Computed values

Crystal & System & Theory & Remark & in-plane strain perpendicular to the loading direction [%] \\
\hline
TaNbMo$_2$Se$_8$ & isolated sheet, +1.5% uniaxial strain in its plane, at right angles to a shortest lattice vector & DFT-PBE & - & -0.318 \\
ZrSnTe$_4$ & isolated sheet, +0.8% uniaxial strain along a shortest lattice vector & DFT (LDA) & - & -0.218 \\
WTiMoS$_6$ & isolated sheet, -1% uniaxial strain in its plane, at right angles to a shortest lattice vector & DFT-PBE & - & 0.242 \\
Pb$_2$SSe & isolated sheet, -2% uniaxial strain in its plane, at right angles to a shortest lattice vector & DFT-PBE & - & 0.905 \\
HfZrSiGeTe$_8$ & isolated sheet, +2% uniaxial strain along a shortest lattice vector & DFT-PBE & - & -0.193 \\
MoReSe$_3$S & isolated sheet, -1.2% uniaxial strain along a shortest lattice vector & DFT-PBEsol & - & 0.272 \\
VOBr & sheet, +1% uniaxial strain along a shortest lattice vector & DFT-PBE & - & -0.398 \\
ScTeCl & isolated sheet, +3.6% uniaxial strain in its plane, at right angles to a shortest lattice vector & DFT (LDA) & - & -1.231 \\
Mo$_2$SSe$_3$ & isolated sheet, +1% uniaxial strain along a shortest lattice vector & DFT-PBE & - & -0.236 \\
MoVS4 & sheet, -1% uniaxial strain in its plane, at right angles to a shortest lattice vector & DFT-PBEsol & - & 0.248 \\
NiFePBr & isolated sheet, +1.6% uniaxial strain in its plane, at right angles to a shortest lattice vector & DFT-PBEsol & - & -0.344 \\
NiSnO$_2$Cl$_2$ & isolated sheet, -0.75% uniaxial strain along a shortest lattice vector & DFT (LDA) & doubtful & 0.111 \\